Simulation summary

We ran r2SCAN with HSE06 band edges on a H interstitial defect in cubic zinc sulphide and found that its emission width at 300 K (hole capture at charge -1) is 0.48 eV. We ran HSE06 on Li on the Sr site in SrSnO3 (strontium stannate) (Imma) (remark: The perfect crystal gains by a distortion that a defect or a carrier set off in another calculation, so it is probably unstable at 0 K, and these numbers are for the undistorted form) and found that its emission width at 300 K (electron capture at charge 0) is 0.68 eV. When a (100) slab of C15 TaCr2 (top layer Ta, then 2 Cr and, on the other side, top layer 2 Cr, then Ta) is calculated with r²SCAN, the mean surface energy is 3.63 J/m² and the mean tensile surface stress averaged over directions is 3.5 N/m. We ran r²SCAN on the (11-22) surface of Y5Ge3O (P63/mcm) (ending in Y2Ge over 2 Ge) and found that its work function is 3.15 eV. When Sr on the Hf site adjacent to Si on the Hf site in monoclinic hafnia is calculated with HSE06, the metastable transition level above valence band (-1/-2) is 1.50 eV, the metastable transition level below conduction band (-1/-2) is 4.18 eV, the metastable transition level above valence band (-2/-3) is 5.51 eV and the metastable transition level below conduction band (-2/-3) is 0.18 eV. We ran r²SCAN on a (100) slab of KMnO4 (potassium permanganate) (Pnma) (top layer O, then Mn, 2 O and KO) and found that its surface energy is 0.26 J/m2. When a (201) slab of CuO (cupric oxide) (P42/mmc) (top layer Cu, then O and, on the other side, top layer O, then Cu) is calculated with r²SCAN, the mean surface energy is 1.07 J/m² and the mean tensile surface stress averaged over directions is 2.0 N/m. We ran r²SCAN on a H interstitial defect adjacent to B on the Mg site in B1 magnesium oxide and found that its metastable transition level above valence band (+2/+1) is 3.46 eV and its metastable transition level above valence band (+1/0) is 1.47 eV. When a (010) slab of Co1 Mn2 Sn3 (Cmmm) (top layer a half layer of CoSn, then Sn) is calculated with r²SCAN, the work function is 4.28 eV. When the (001) surface of ScVO4 (Cmcm) (ending in half a plane of Sc over O, from the bulk band edges) is calculated with HSE06, the ionization energy is 7.66 eV. We ran r²SCAN on a (011) slab of Ba2 Pt1 Sr1 (Pnna) (top layer a half layer of Sr, then Ba) and found that its surface energy is 0.36 J/m2. We ran HSE06 on a vacancy on the Cu sublattice adjacent to Mg on the Cu site in cuprite (copper(I) oxide) (remark: shallow levels aren't counted) and found that its only stable charge is 0 e. We ran HSE06 on F on the O site in TbTaO4 (terbium tantalate) (C2/c) (site 8f at 0.16 0.29 0.66) (remark: 4f levels left out) and found that its transition level above valence band (+1/0) is 4.76 eV, its transition level below conduction band (+1/0) is 0.94 eV, its transition level above valence band (0/-1) is 4.97 eV and its transition level below conduction band (0/-1) is 0.74 eV. We ran r²SCAN on a (110) slab of C2 N1 Zr8 (C2/m) (top layer a half layer of N, then Zr) and found that its work function is 3.27 eV. We ran r2SCAN+rVV10 on Ge/Sb site exchange in hexagonal GST (charge: 0) and found that its energy to exchange two nearby atoms is -0.17 eV. When a (100) slab of Ba2DyCu3O7 (DyBCO) (Pmmm) (top layer Ba2DyO2, then Cu3O5 and, on the other side, top layer Cu3O5, then Ba2DyO2) is calculated with r²SCAN, the mean surface energy is 1.43 J/m² and the mean tensile surface stress averaged over directions is 1.7 N/m.